- hydroxylated α-cristobalite SiO2(101) (single silanols, 4.9 OH/nm²), band of the bend of OH bonded to Si (mixed with the Si-O stretch of OH bonded to Si; motion of the slab's own bonds; 3 modes per cell) at the reacting site after the step O-H* + HfBr4 → O-HfBr3* + HBr, 1.6 nm² cell: r²SCAN+rVV10 (remark: the product may have lower forms; less sure, as it couples to atoms that were held) assigned motion's contribution to the vibrational band 65 %